First-principles data

The reaction O-H* + Ru(tmm)(CO)3 → O-Ru(CO)3(tmm·H)* (Ru(tmm)(CO)3 = tricarbonyl(trimethylenemethane)ruthenium) on hydroxylated hexagonal La2O3(0001), with 10.0 OH per nm² (1.20 nm² cell) was studied in r²SCAN+rVV10 (remark: this method missed its lab check on barriers; includes a rearrangement of the surface; the saddle may be that of another motion; the slab has a lower form; the surface has many forms, and lower ones may exist), where its surface reaction barrier starting from the adsorbed state equals 0.97 eV.

Within ωB97M-V//r²SCAN+rVV10, the reaction Hf(NMe2)4 → HfC8H24N4(H)* (in which the surface's O-H bond parts, with what it took from the surface in brackets; Hf(NMe2)4 = tetrakis(dimethylamido)hafnium) at a full inhibitor layer of dichlorodimethylsilane (bound by SiMe2Cl2 + H* → SiC2H6Cl* + HCl; 3.3 per nm²) on amorphous HfO2 with 6.7 OH per nm² (1.19 nm² cell) (remark: not checked against measurements; one patch of a glass that a learned potential made) is found to have a TS energy relative to separated reactants of 0.03 eV, a surface reaction barrier starting from the adsorbed state of 0.96 eV and an energy of the adsorbed products relative to the separated reactants of -0.57 eV.

Within r²SCAN+rVV10, the reaction Ru(EtCp)(dmpd) → C14H19Ru* + H* (by C-H scission; Ru(EtCp)(dmpd) = (2,4-dimethylpentadienyl)(ethylcyclopentadienyl)ruthenium) at a full inhibitor layer of butanethiol (bound by BuSH → C4H9S* + ½ H2; 6.1 per nm²), less one molecule per cell, on clean Cu(111) (slab cell with a surface area of 1.48 nm²) (remark: not checked against measurements; a product has no bond to the surface, and might desorb) is found to have an energy of the adsorbed products relative to the separated reactants of 0.59 eV.

Within RPBE//r²SCAN+rVV10, the reaction HfCp(NMe2)3 → Hf(C5H5)(NMe2)2* + NMe2* (HfCp(NMe2)3 = (cyclopentadienyl)tris(dimethylamido)hafnium) on (110)-oriented Mo with a (2×1) superstructure of O in threefold hollows (one O per two surface Mo atoms) (slab cell with a surface area of 1.12 nm²) (remark: not checked against measurements) is found to have a ΔE, separated reactants → adsorbed products, annealed surface of 0.81 eV.

The reaction Ru(acac)2(CO)2 → Ru(acac)2(CO)* + CO* (Ru(acac)2(CO)2 = bis(acetylacetonato)dicarbonylruthenium) at a full inhibitor layer of acetylacetone (enol) (bound by Hacac → C5H7O2* + ½ H2; 2.5 per nm²), less one molecule per cell, on clean Ru(0001) (A = 1.57 nm², P = 10 Pa) was studied in transition-state theory on rev-vdW-DF2//r²SCAN+rVV10 (remark: not checked against measurements; with estimated vibrations), where its Arrhenius activation energy referenced to the adsorbed state at 250 °C equals 0.43 eV, its log10 of the rate constant from the adsorbed state in s⁻¹ at 250 °C equals 9.0, its log10(k_−1/s⁻¹) for the reverse step at 250 °C equals 11.0 and its log10(r_fwd / s⁻¹) per site at 250 °C, reverse reaction neglected equals 4.1.

MoO2Cl2 adsorbed on a full inhibitor layer of 1-octanethiol (bound by OctSH → C8H17S* + ½ H2; 5.6 per nm²) on TiN (100), bare (slab cell with a surface area of 1.78 nm²) was studied in r²SCAN+rVV10 (remark: its electronic state is in doubt), where its d(Mo_mol···H_inh), shortest equals 2.96 angstrom, its h(Mo) of the precursor above the uppermost heavy atom of the unperturbed layer equals 3.1 angstrom and its net charge of the adsorbed molecule by Bader charge analysis equals -0.16 e.

Within rev-vdW-DF2//r²SCAN+rVV10, the reaction Si-H* + MoF6 → Si-MoF5* + HF on SiC (4H polytype, (0001) surface, one H bound to each top Si) (slab cell with a surface area of 0.98 nm²) (remark: r2SCAN+rVV10 missed its lab check on barriers; its electronic state is in doubt; on the hexagonally stacked one of this polytype's two terraces) is found to have a TS energy relative to separated reactants of 2.28 eV.

The reaction [C6H5O3P]H* + MoCl5 → [C6H5O3P]MoCl4* + HCl at a full inhibitor layer of phenylphosphonic acid (bound by PhPO3H2 + OH* → PC6H6O3* + H2O; 3.6 per nm²), less one molecule per cell, on amorphous Al₂O₃ with 7.2×10¹⁴ OH/cm² (slab cell with a surface area of 1.11 nm²) was studied in r²SCAN+rVV10 (remark: an unconfirmed saddle; one patch of a glass that a learned potential made; the reference layer relaxed to a lower form; the slab has a lower form), where its net Bader charge of the reacting O atom at the TS equals -1.40 e, its net Bader charge of the reacting H atom at the TS equals 0.51 e, its net Bader charge of the reacting Mo atom at the TS equals 2.16 e and its net Bader charge of the reacting Cl atom at the TS equals -0.44 e.

Within rev-vdW-DF2//r²SCAN+rVV10, the reaction [C2H6N]* + WF6 → F* + [C2H6N]WF5 at a full inhibitor layer of bis(dimethylamino)dimethylsilane (bound by SiMe2(NMe2)2 → SiC4H12N* + C2H6N*; 1.3 per nm²) on clean W(110) (slab cell with a surface area of 1.48 nm²) (remark: not checked against measurements; a lower path may exist; an unconfirmed saddle; other bonds change too) is found to have a TS energy relative to separated reactants of -0.28 eV and a surface reaction barrier starting from the adsorbed state of 0.25 eV.

Within r²SCAN+rVV10, bis(ethylcyclopentadienyl)ruthenium adsorbed on a full inhibitor layer of bis(dimethylamino)dimethylsilane (bound by SiMe2(NMe2)2 + H* → SiC4H12N* + C2H7N; 1.9 per nm²) on disordered RuO2 layer on Ru(0001), with 3.8 OH per nm² (a model of ruthenium's native oxide) (1.57 nm² cell) (remark: one patch of a glass that a learned potential made) is found to have a shortest distance from the molecule's H to the surface's O of 2.35 angstrom, a h(Ru) of the precursor above the uppermost heavy atom of the unperturbed layer of 1.9 angstrom and a net charge of the adsorbed molecule by Bader charge analysis of 0.06 e.

Within HSE06-D3(BJ)//r²SCAN+rVV10, the reaction O-H* + HfCp(NMe2)3 → O-Hf(C5H5)(NMe2)2* + HNMe2 (HfCp(NMe2)3 = (cyclopentadienyl)tris(dimethylamido)hafnium) at a full inhibitor layer of (dimethylamino)dimethyl(octyl)silane (bound by SiMe2(nOct)(NMe2) + H* → SiC10H23* + C2H7N; 2.8 per nm²), less one molecule per cell, on amorphous SiO₂ with 4.1×10¹⁴ OH/cm² (slab cell with a surface area of 1.45 nm²) (remark: not checked against measurements; an unconfirmed saddle; one patch of a glass that a learned potential made; the reference layer relaxed to a lower form; the slab has a lower form) is found to have a TS energy relative to separated reactants of 0.26 eV, a surface reaction barrier starting from the adsorbed state of 1.16 eV and a transition-state energy difference between the inhibited and uninhibited surfaces (inhibited − uninhibited, each at its best site) of 1.93 eV.

The reaction [C4H9S]* + HfCl4 → Cl* + [C4H9S]HfCl3 at a full inhibitor layer of butanethiol (bound by BuSH + NH2* → C4H9S* + NH3; 3.4 per nm²), less one molecule per cell, on Si(100)-(2×1), with one NH2 and one H on each dimer, and every NH2 on the same side of the row (1.18 nm² cell, gas at 10 Pa) was studied in transition-state theory on ωB97M-V//r²SCAN+rVV10 (remark: not checked against measurements; an unconfirmed saddle; the separated products may be too high; with estimated vibrations), where its log10(r_net / s⁻¹) per site at 150 °C, competing reactions neglected equals -7.5, its log10(r_net / s⁻¹) per site at 250 °C, competing reactions neglected equals -2.2 and its log10(r_net / s⁻¹) per site at 350 °C, competing reactions neglected equals -0.5.